First-principles data

Within r²SCAN, a neutral Ca vacancy in IrRuCaSi2 (space group No. 119) (25-atom cell, from the pure elements) is found to have an E_f of 3.76 eV.

Within GGA-PBEsol, a neutral Sn-on-Ge antisite in Sn3GeSi2 (space group I-4m2) (30-atom cell, from the pure elements) is found to have an E_f of 0.13 eV.

Within GGA-PBEsol, a neutral In vacancy in Sr2InAs2 (space group Cc) (30-atom cell, from the pure elements) is found to have an E_f of -0.24 eV.

A neutral O vacancy (site 1 of 3) in MgSO4 (space group No. 31) (24-atom cell, from the pure elements) was studied in r²SCAN, where its E_f equals 2.94 eV.

A neutral W-on-Mo antisite defect (site 1 of 2) in ordered W0.5Mo0.5Se0.75Te1.25 (space group No. 156) (36-atom cell, from the pure elements) was studied in PET-OMAD-S (machine-learned potential) (remark: doubtful: it includes the strain energy of another functional's geometry), where its E_f equals 0.51 eV.

Within r²SCAN, a neutral H interstitial in Ni4CuIn (space group F-43m) (24-atom cell, from the pure elements) (remark: not the ground state; doubtful) is found to have an E_f of 0.10 eV.

A neutral Cu vacancy in Cu6Mg6Ca (space group No. 191) (39-atom cell, from the pure elements) was studied in BEEF-vdW (remark: doubtful: it includes the strain energy of another functional's geometry), where its E_f equals 0.89 eV.

A neutral native Se interstitial in orthorhombic Ga2Se3 (45-atom cell, Se-rich) was studied in r²SCAN, where its E_f equals 1.62 eV.

A neutral native Al interstitial in Al4In2P5Sb (space group No. 156) (36-atom cell, from the pure elements) was studied in MACE-MPA-0 (machine-learned potential), where its E_f equals 2.15 eV.

A neutral Cd interstitial in CdHg5STe5 (space group Cm) (36-atom cell, from the pure elements) was studied in PET-MAD-S 1.6 (machine-learned potential) (remark: doubtful: a label or description may not fit the structure that was computed), where its E_f equals 0.53 eV.

Within r²SCAN, a neutral Ir vacancy (site 3 of 3) in Ir7Mn (space group No. 139) (32-atom cell, Ir-rich) is found to have an E_f of 1.82 eV.

Within PET-OMat-S (machine-learned potential), a neutral Mg vacancy (next to 2 S and 2 Se) in Pb3Mg3S4Se2 (space group No. 5) (36-atom cell, from the pure elements) is found to have an E_f of 3.32 eV.